With r2SCAN, we obtain for an In atom (bonded to 6 O; 3.91 Å from the defect) at an O vacancy holding one H (charge -1; as H on metal; the missing O was bonded to 2 In, 1 Ga and 1 Zn; nearest metals Ga at 1.8 Å, Zn at 1.9 Å, In at 2.3 Å, In at 3.5 Å and In at 3.6 Å) in amorphous InGaZnO4 (cooled at 270 K/ps) (remark: such values missed their lab check, which had only other elements; a learned potential made the glass; metals trap two of the electrons, and in HSE06 such forms are almost never as stable as charge +1; includes a lasting rearrangement of the glass) a quadrupole coupling C_Q of ¹¹⁵In of -132 MHz and a field-gradient asymmetry η of 0.77.